Compound, Symmetry, System, Functional, Remark, IP [eV], experiment
GaTi2SbO8, P2/m, (001) surface, r²SCAN, -, 8.0, -
VZrNd2O6(111) surface, #14, -, r²SCAN, 4f levels left out, 3.2, -
Be2CaAs2(01-11) surface, #164, -, r²SCAN, -, 3.9, -
Cs3MgInSn3, Pnma, (011) surface, r²SCAN, -, 1.8, -
moissanite-6H (carborundum), -, (11-20) slab, r²SCAN, -, 5.6, "SiC (cubic, F-43m): ionisation energy 7 eV (photoemission threshold)"
V2SiO4, Fd-3m, (100) surface, r²SCAN, -, 4.2, -
beta-cristobalite SiO2, I-42d, (100) surface, r²SCAN, -, 8.7, SiO2 (amorphous): ionisation energy 9.4 eV
orthoferrite TmFeO3(121) surface, -, -, r2SCAN+U, 4f levels left out, 6.2, -